First-principles data

Formula; Space group; Method; Lowest zone-center optical phonon frequency (negative if imaginary) [cm⁻¹]
Ca2ZnGa; Fm-3m; PBEsol+D3; 91.33